First-principles data

According to DFT-r2SCAN, hexagonal Ti4GeSbN2 in No. 187 has a field gradient Vzz (Ge) of -19.8 ×10²¹ V/m², a field gradient's asymmetry (Ge) of 0.00, a quadrupole coupling size (Ge) of 93.8 MHz, a highest NQR line (Ge) of 15.6 MHz, a field gradient Vzz (Sb) of -21.3 ×10²¹ V/m² and a field gradient's asymmetry (Sb) of 0.00.
At the DFT-r2SCAN level, Y2Au3Al5 in Ibam shows a mean Bader charge (Y) of 1.72 e, a mean Bader charge (Au) of -3.00 e and a mean Bader charge (Al) of 1.12 e.
According to r2SCAN+U+rVV10, Rb2LiCrBr6 in P-3m1 has a distance to the next valence band of its spin of 0.13 eV.
According to DFT-r2SCAN, orthorhombic thallium protactinium tantalum oxide Tl2PaTaO8 in No. 65 has an electrons per atom (filled shells, Tl 6s) of 0.7, a band centre from the valence band top (filled shells, Tl 6s) of -5.39 eV, an electrons per atom (filled shells, Tl 6p) of 0.7, a band centre from the valence band top (filled shells, Tl 6p) of -3.18 eV, an electrons per atom (filled shells, Pa 6d) of 1.5 and a band centre from the valence band top (filled shells, Pa 6d) of -3.24 eV.
At the DFT-r2SCAN level, orthorhombic copper platinum rhodium sulfide CuPtRhS4 in No. 74 shows a mean Bader basin volume (Cu) of 14.4 Å³, a mean Bader basin volume (Pt) of 15.6 Å³, a mean Bader basin volume (Rh) of 13.7 Å³ and a mean Bader basin volume (S) of 19.3 Å³.
According to r2SCAN+rVV10, orthorhombic potassium tin selenide K4SnSe4 in No. 62 has an electron mass (along c) of 0.40 m_e, an electron mass (along a) of 0.41 m_e and an electron mass (along b) of 0.41 m_e.
According to r2SCAN+rVV10, rhombohedral Ba2OS in No. 166 has a quadrupole coupling size (O) of 0.046 MHz, a highest NQR line (O) of 0.014 MHz, a field gradient Vzz (S) of 1.05 ×10²¹ V/m², a field gradient's asymmetry (S) of 0.00, a quadrupole coupling size (S) of 1.76 MHz and a highest NQR line (S) of 0.880 MHz.
According to DFT-r2SCAN, tetragonal Cr2NiPd9 intermetallic in No. 123 has a states at the Fermi level per eV per atom of its element (Cr 3d) of 1.52, a states at the Fermi level per eV per atom of its element (Ni 3d) of 2.28 and a states at the Fermi level per eV per atom of its element (Pd 4d) of 1.23.
At the DFT-r2SCAN level, hexagonal Ag6SnBi intermetallic in No. 187 shows a permittivity at 633 nm (ε1) of -12 and a permittivity at 633 nm (ε2) of 17.
According to r2SCAN+rVV10, monoclinic potassium thallium sulfide KTlS in No. 11 has a nearest neighbours (Tl–S) of 2.78 Å and a nearest neighbours (K–S) of 3.13 Å.
At the r2SCAN+U level, trigonal Ra3Fe2CmO9 in No. 164 shows an electron density of states mass of 2.6 m_e, an effective density of conduction states at 300 K of 1e+20 per cm³, a distance to the next conduction band of its spin of 0.87 eV, a hole mass of 3.0 m_e, a hole density of states mass of 11 m_e and an effective density of valence states at 300 K of 9e+20 per cm³.
At the DFT-r2SCAN level, tetragonal Sc5Co2AuIn2 intermetallic in No. 127 shows a volume of 19.5 Å³/atom.
According to DFT-HSE06, triclinic C2H20CuLi2N6O22P6 in No. 2 has a sizes of the largest moments within atomic spheres (Cu) of 0.81 μB.
At the DFT-r2SCAN level, V5B2As in I4/mcm shows a mean Bader charge (V) of 0.90 e, a mean Bader charge (B) of -1.41 e and a mean Bader charge (As) of -1.66 e.
At the DFT-r2SCAN level, orthorhombic actinium copper thorium nitride AcCuTh2N4 in No. 63 shows an electron mass (along a) of 0.82 m_e, an electron mass (along b) of 1.6 m_e and an electron mass (along c) of 2.6 m_e.
According to DFT-r2SCAN, hexagonal Mg3Pd5Ag intermetallic in No. 193 has a formation energy of -0.51 eV/atom.
At the DFT-r2SCAN level, LaPt3P in I4mm shows a bulk modulus of 167 GPa.
According to DFT-r2SCAN, orthorhombic Zr3Cu intermetallic in No. 63 has a formation energy of -0.05 eV/atom.
According to DFT-r2SCAN, InRuSbO6 in P42nm has a net magnetic moment of 0.00 μB/atom.
At the DFT-r2SCAN level, HfNiRuZn in Pmmm shows an interband ε2 (0.5 eV) of 37, an interband ε2 (0.75 eV) of 34, an interband ε2 (1 eV) of 28, an interband ε2 (1.25 eV) of 31, an interband ε2 (1.5 eV) of 31 and an interband ε2 (2 eV) of 29.
According to DFT-r2SCAN, hexagonal TiVGeC in No. 186 has a net magnetic moment of 0.12 μB/atom.
According to r2SCAN+rVV10 shifted to the HSE06 gap, orthorhombic B3N3H6Cl6 in No. 62 has an onset of direct absorption at 1 per μm of 7.65 eV, a calculated onset above band gap of 0.26 eV, an onset of direct absorption at 10 per μm of 8.10 eV, a direct absorption at 589 nm of 0.00 per μm and an efficiency of an ideal solar cell 0.5 μm thick by direct absorption of 0.0 %.
At the DFT-r2SCAN level, triclinic Na8CmO6 in No. 2 shows a formation energy of -1.73 eV/atom.
According to DFT-HSE06, monoclinic lead thiosilicate in No. 14 has a calculated band gap of 2.97 eV.
At the DFT-r2SCAN level, monoclinic V2Mo6Al intermetallic in No. 12 shows a mean Bader charge (V) of 0.67 e, a mean Bader charge (Mo) of -0.36 e and a mean Bader charge (Al) of 0.81 e.
At the r2SCAN+rVV10 level, Y4PTe2Se in P2/m shows a formation energy of -1.83 eV/atom.
According to r2SCAN+U+rVV10, rhombohedral NH4Fe(SO4)2 in No. 146 has a nearest neighbours (N–H) of 1.02 Å, a nearest neighbours (S–O) of 1.44 Å and a nearest neighbours (Fe–O) of 2.00 Å.
According to DFT-r2SCAN, rhombohedral sodium thallium cerium sulfide Na4TlCe3S8 in No. 166 has a field gradient Vzz (Tl) of 3.02 ×10²¹ V/m² and a field gradient's asymmetry (Tl) of 0.00.
According to r2SCAN+rVV10, Ca3PbBr6Cl2 in C2/m has an electron mass (along b) of 0.44 m_e, an electron mass (at 7° from a) of 1.4 m_e and an electron mass (at 7° from the normal to the ab plane) of 2.9 m_e.
According to DFT-r2SCAN, tetragonal Ti2WGa intermetallic in No. 123 has an electrons per atom (filled shells, Ti 3d) of 2.9, a band centre from the Fermi level (filled shells, Ti 3d) of -1.60 eV, an electrons per atom (filled shells, W 5d) of 5.1, a band centre from the Fermi level (filled shells, W 5d) of -1.81 eV, an electrons per atom (filled shells, Ga 4s) of 1.2 and a band centre from the Fermi level (filled shells, Ga 4s) of -6.77 eV.
At the DFT-r2SCAN level, monoclinic Y2CuAl3 intermetallic in No. 8 shows a calculated band gap of 0.00 eV.
According to r2SCAN+rVV10, monoclinic NpI2Br2 in No. 10 has a net magnetic moment of 0.00 μB/atom.